DFT results

Ge_Y in cubic yttria in Ia-3, cubic (Y site in a shell of 6 O, mean radius 2.28 Å, charge states -1 and -2 with net moments of 0 μB and 1 μB respectively, the -1 state being metastable) was studied in r²SCAN (remark: this method missed its lab check), where its transition level ε(−1/−2) measured from the VBM equals 4.16 eV and its transition level ε(−1/−2) measured down from the CBM equals 0.51 eV.